{"formula": "monoclinic FeHBr4", "sg": "Cc", "xc": "r2SCAN+U+rVV10 shifted to the HSE06 gap", "n(0)": 1.96, "optical dielectric constant": 3.83, "n(589 nm)": 2.11, "Δn(λ → ∞)": 0.178, "589 nm birefringence": 0.214, "photon energy hν at the 1 per micron onset of direct absorption [eV]": 2.76}
{"formula": "LaHgO2Br", "sg": "P21/m", "xc": "HSE06 hybrid DFT", "calculated E_g^dir [eV]": 3.87, "calculated band gap including spin-orbit coupling [eV]": 3.76, "calculated smallest direct gap including spin–orbit coupling (SOC) [eV]": 3.76}
{"formula": "hexagonal ScCu2Zn9", "sg": "P6/mmm", "xc": "r2SCAN meta-GGA", "NN Cu–Zn separation [Å]": 2.41, "Sc–Sc nearest-neighbor distance [Å]": 2.85}
{"formula": "Y5Rh2In", "sg": "I4/mcm", "xc": "r2SCAN meta-GGA", "magnetization [T]": 0.035, "Fermi-level spin polarization [%]": 3}
{"formula": "LaYSc3", "sg": "C2/m", "xc": "r2SCAN meta-GGA", "ΔE_f [eV/atom]": 0.10}
{"formula": "tetragonal KLiMnSe2", "sg": "I-4m2", "xc": "r2SCAN meta-GGA", "calculated E_g^dir [eV]": 2.60}
{"formula": "hexagonal Ir6Sn5B2", "sg": "P-62m", "xc": "r2SCAN meta-GGA", "ε_1 at 633 nm": 4.8, "absorptive part ε_2 of the complex permittivity for 633 nm light": 18}
{"formula": "orthorhombic MnSn2S4", "sg": "Cmmm", "xc": "r2SCAN meta-GGA", "calculated E_g [eV]": 0.00}
{"formula": "Rh5SnP", "sg": "P4/mmm", "xc": "HSE06 hybrid DFT", "calculated E_g [eV]": 0.00}
{"formula": "NiPt3", "sg": "I4/mmm", "xc": "r2SCAN meta-GGA", "absorptive part ε_2 of the interband dielectric function averaged from 800 to 2500 nm": 59}
{"formula": "rhombohedral KYNb6F18", "sg": "R3", "xc": "r2SCAN meta-GGA", "Bader volume averaged over K sites [Å³]": 20.1, "Bader volume averaged over Y sites [Å³]": 12.5, "Bader volume averaged over Nb sites [Å³]": 12.4, "Bader volume averaged over F sites [Å³]": 15.3}
{"formula": "rhombohedral Li3Pa3ZrSe8", "sg": "R-3m", "xc": "r2SCAN meta-GGA", "ΔE_f [eV/atom]": -1.53}
{"formula": "K4Ge2O[B4O8(OH)]2", "sg": "C2/c", "xc": "r2SCAN meta-GGA", "conduction-band effective mass at 7° from the a axis [mₑ]": 0.77, "electron m* at 7° relative to the a–b plane normal [mₑ]": 0.80, "effective electron mass in the b direction [mₑ]": 0.81}
{"formula": "monoclinic CuAu3Zn", "sg": "C2/c", "xc": "r2SCAN meta-GGA", "DOS(E_F) (with SOC) [per eV per atom]": 0.26}
{"formula": "Sc9In3N2", "sg": "P-3m1", "xc": "r2SCAN meta-GGA", "ΔE_f [eV/atom]": -0.99}
{"formula": "tetragonal SrRhZnGe2", "sg": "I-4m2", "xc": "r2SCAN meta-GGA", "V_zz(Sr) [×10²¹ V/m²]": -0.78, "asymmetry parameter of the electric field gradient at Sr": 0.00, "magnitude of the Sr quadrupole coupling constant [MHz]": 5.76, "highest ν_NQR(Sr) [MHz]": 0.960, "V_zz(Zn) [×10²¹ V/m²]": 0.71, "asymmetry parameter of the electric field gradient at Zn": 0.00}
{"formula": "K2Ti2S5", "sg": "C2/c", "xc": "r2SCAN meta-GGA", "volume [Å^3/atom]": 24.3}
{"formula": "hexagonal Pb5(PO4)3I", "sg": "P6_3/m", "xc": "r2SCAN meta-GGA", "ΔE_f [eV/atom]": -1.96}
{"formula": "Li2CrV(P2O7)2", "sg": "P1", "xc": "r2SCAN+U", "conduction-band effective mass at 13° from the a axis [mₑ]": 22}
{"formula": "monoclinic C4H8F2O6Pb2S2", "sg": "C2/c", "xc": "r2SCAN+rVV10", "shear modulus of elasticity [GPa]": 13.0, "Young's modulus of elasticity [GPa]": 35.3, "Poisson's coefficient ν": 0.36, "crystal density [g/cm^3]": 4.24, "bulk modulus [GPa]": 34.4, "universal anisotropy": 1.4}
{"formula": "tetragonal Na2PtH4", "sg": "I4/mmm", "xc": "r2SCAN meta-GGA", "density-of-states mass of conduction electrons [mₑ]": 0.58, "conduction-band effective DOS at room temperature [per cm³]": 1.1e+19, "ΔE to next CB [eV]": 2.41, "effective hole mass [mₑ]": 3.2, "effective hole mass for density of states calculations [mₑ]": 9.4, "N_V (300 K) [per cm³]": 7.3e+20}
{"formula": "V3OF11", "sg": "P1", "xc": "r2SCAN+U+rVV10", "effective mass of electrons [mₑ]": 23.00}
{"formula": "tetragonal Ca2MgIn8", "sg": "P4/mmm", "xc": "r2SCAN meta-GGA", "interband imaginary permittivity ε″ at 0.5 eV": 128, "interband imaginary permittivity ε″ at 0.75 eV": 72, "interband imaginary permittivity ε″ at 1 eV": 58, "interband imaginary permittivity ε″ at 1.25 eV": 40, "interband imaginary permittivity ε″ at 1.5 eV": 28, "interband imaginary permittivity ε″ at 2 eV": 15}
{"formula": "monoclinic Mo2SbS2", "sg": "P2_1/m", "xc": "r2SCAN meta-GGA", "Bader volume averaged over Mo sites [Å³]": 14.1, "Bader volume averaged over Sb sites [Å³]": 25.9, "Bader volume averaged over S sites [Å³]": 20.9}